{"compound": "bulk Janus 3R-MoSSe", "system": "under biaxial strain of -2% in the (0001) plane", "method": "PBE+D3(BJ)", "hole effective mass (harmonic mean over directions) [m0]": 0.924, "energy relative to the unstrained structure [meV per atom]": 12.23, "average in-plane normal stress (+ tensile, − compressive) [GPa]": -5.327}
{"compound": "BaSrZr₂O₆", "space_group": "Amm2", "system": "under biaxial strain of +1% in the (001) plane", "method": "GGA-PBEsol", "remark": "doubtful", "hole effective mass (harmonic mean over directions) [m0]": 1.273}
{"compound": "NaLiSe", "space_group": "F-43m", "method": "GLLB-SC", "hole effective mass (harmonic mean over directions) [m0]": 0.905}
{"compound": "Sc5In3N8", "space_group": "Pmm2", "system": "+1.6% uniaxial strain along [010]", "method": "r²SCAN", "remark": "doubtful", "hole effective mass (harmonic mean over directions) [m0]": 0.658}
{"compound": "ZnCd₅Se₅Te", "space_group": "Cm", "method": "DFT-LDA", "remark": "doubtful: the gap is so narrow that the bands may be inverted", "hole effective mass (harmonic mean over directions) [m0]": 0.104}
{"compound": "Sc2InGaS6", "space_group": "Cm", "system": "+2% biaxial strain in the (001) plane, other dimensions held", "method": "GGA-PBEsol", "hole effective mass (harmonic mean over directions) [m0]": 0.667, "energy relative to the unstrained structure [meV per atom]": 5.539, "average in-plane normal stress (+ tensile, − compressive) [GPa]": 2.152}
{"compound": "TlPbI₂Br", "space_group": "P4/mmm", "method": "AM05", "hole effective mass (harmonic mean over directions) [m0]": 0.112}
{"compound": "ScInN₂", "space_group": "Pmn2₁", "method": "r²SCAN", "remark": "doubtful", "hole effective mass (harmonic mean over directions) [m0]": 1.085}
{"compound": "NaPS₃", "space_group": "C2/m", "method": "rev-vdW-DF2", "remark": "doubtful", "hole effective mass (harmonic mean over directions) [m0]": 1.380}
{"compound": "PbZnSSe", "space_group": "R3m", "method": "r²SCAN+SOC", "hole effective mass (harmonic mean over directions) [m0]": 0.587}
{"compound": "Zn2STe", "space_group": "P3m1", "method": "RPBE+D3", "hole effective mass (harmonic mean over directions) [m0]": 0.256}
{"compound": "Zr₂N₂S", "space_group": "P6₃/mmc", "system": "+0.75% shear deformation between [11̄00] and [112̄0]", "method": "r²SCAN", "hole effective mass (harmonic mean over directions) [m0]": 0.480, "energy relative to the unstrained structure [meV per atom]": 0.168, "shear stress τ [GPa]": 0.494}
{"compound": "Sc₂GaAlO₆", "space_group": "Cm", "method": "GGA-PBE", "remark": "doubtful", "hole effective mass (harmonic mean over directions) [m0]": 2.263}
{"compound": "Ba₃Sn₂TiO₉", "space_group": "P4/mmm", "system": "under biaxial strain of +0.8% in the (100) plane", "method": "GGA-PBEsol", "remark": "doubtful", "hole effective mass (harmonic mean over directions) [m0]": 1.765}
{"compound": "BeBi₃PS₄", "space_group": "P4̄3m", "method": "GGA-PBE", "remark": "doubtful", "hole effective mass (harmonic mean over directions) [m0]": 0.415}
{"compound": "cubic Cs3Sb", "space_group": "Fm-3m", "system": "at 1 GPa", "method": "GGA-PBE", "hole effective mass (harmonic mean over directions) [m0]": 0.590}
{"compound": "Pb3Hf2SnO9", "space_group": "P4mm", "method": "GGA-PBEsol", "hole effective mass (harmonic mean over directions) [m0]": 0.725}
{"compound": "cubic K3Sb", "space_group": "Fm-3m", "system": "at 4 GPa", "method": "PBE+D3", "remark": "doubtful", "hole effective mass (harmonic mean over directions) [m0]": 0.901}
{"compound": "TlBiSe₂", "space_group": "R3̄m", "method": "GGA-PBE", "remark": "doubtful: the gap is so narrow that the bands may be inverted", "hole effective mass (harmonic mean over directions) [m0]": 0.130}
{"compound": "ScCu2InO4", "space_group": "P-3m1", "system": "-1% uniaxial strain along [1-100]", "method": "GLLB-SC", "remark": "doubtful: the k-points may have missed a band edge, or a crossing of bands", "hole effective mass (harmonic mean over directions) [m0]": 3.602}
{"compound": "Mg₂ZrSiO₆", "space_group": "R3", "method": "r²SCAN", "remark": "doubtful", "hole effective mass (harmonic mean over directions) [m0]": 2.610}
{"compound": "Pb₃CdSnS₅", "space_group": "I4mm", "method": "r²SCAN", "remark": "doubtful: the gap is so narrow that the bands may be inverted", "hole effective mass (harmonic mean over directions) [m0]": 0.167}
{"compound": "Al₃As₂Sb", "space_group": "Cm", "method": "GGA-PBE", "hole effective mass (harmonic mean over directions) [m0]": 0.208}
{"compound": "K₂SeBr₆", "space_group": "Fm3̄m", "system": "under biaxial strain of +0.5% in the (001) plane", "method": "GGA-PBEsol", "remark": "doubtful", "hole effective mass (harmonic mean over directions) [m0]": 0.956}
{"compound": "ZrO₂", "space_group": "Pca2₁", "system": "under biaxial strain of +1% in the (100) plane", "method": "DFT-LDA", "hole effective mass (harmonic mean over directions) [m0]": 1.741}
{"compound": "rocksalt RbH", "system": "-3% biaxial strain parallel to (001), zero out-of-plane strain", "method": "GGA-PBEsol", "hole effective mass (harmonic mean over directions) [m0]": 0.732, "energy relative to the unstrained structure [meV per atom]": 7.143, "average in-plane normal stress (+ tensile, − compressive) [GPa]": -1.225}
{"compound": "TiSi₂C₃", "space_group": "P3m1", "system": "-4.5% biaxial strain parallel to (0001), zero out-of-plane strain", "method": "GGA-PBEsol", "remark": "doubtful", "hole effective mass (harmonic mean over directions) [m0]": 0.868}
{"compound": "BaSrF2Cl2", "space_group": "Imma", "system": "+1% uniaxial strain along [010], other dimensions held", "method": "PBE+D3(BJ)", "hole effective mass (harmonic mean over directions) [m0]": 1.504, "energy relative to the unstrained structure [meV per atom]": 0.509, "uniaxial tensile stress (negative in compression) [GPa]": 0.732}
{"compound": "Ge3Si11", "space_group": "Imm2", "system": "at 6 GPa", "method": "r²SCAN+rVV10", "hole effective mass (harmonic mean over directions) [m0]": 0.203}
{"compound": "InGaAl2Se6", "space_group": "Cm", "method": "r²SCAN", "remark": "doubtful", "hole effective mass (harmonic mean over directions) [m0]": 0.735}
{"compound": "Ruddlesden-Popper Sr₂ZrO₄", "method": "GGA-PBEsol", "hole effective mass (harmonic mean over directions) [m0]": 1.482}
{"compound": "Cs₂SnF₆", "space_group": "P3̄m1", "method": "DFT-LDA", "remark": "doubtful", "hole effective mass (harmonic mean over directions) [m0]": 4.726}